HgCd4SSe4 (R3m); Stillinger-Weber (force field); volume per atom 27.2 A^3/atom
Ca2MgO3 (P-3m1); r2SCAN; ΔHf -3.06 eV atom⁻¹
BaPtGa3 (I4mm); PBEsol; ρλ perpendicular to the c-axis 10.75 10⁻¹⁶ Ω m²; ρλ product along [001] 23.27 10⁻¹⁶ Ω m²; isotropic Poisson ratio (VRH) 0.312; longitudinal sound velocity vl (polycrystalline) 3.665 km/s; transverse sound velocity vt of the polycrystalline aggregate 1.916 km/s; Debye characteristic temperature from elastic data 230.4 K
Au2SnIn (Fm-3m); r2SCAN; volume per atom 21.4 A^3/atom
Nb5TaIr2 (P-4m2); r2SCAN; bulk resistivity at room temperature 27.1 μΩ cm
Al2SbBi (P-4m2); HSE06; calculated band gap 1.18 eV
TaRh2Ni (P4/mmm); OFR2; D(E) averaged from about 0.2 eV below to about 0.2 eV above EF 0.846 states/eV per atom; Fermi velocity averaged over the Fermi surface 2.712 10⁵ m/s
Cu7Ge (Fm-3m), shear strain of +1.5% between the [110] and [001] directions; r2SCAN; mean NN distance 2.547 angstrom; min. Ge–1NN distance 2.547 angstrom; longest Ge–neighbour distance in the first coordination sphere 2.574 angstrom